Calculated properties

Compound; Symmetry; System; Functional; Surface energy [J m-2]
In5ZnMg4; P4/mmm, #123; (101)-oriented surface, 12.6 Å thick film; r²SCAN; 0.60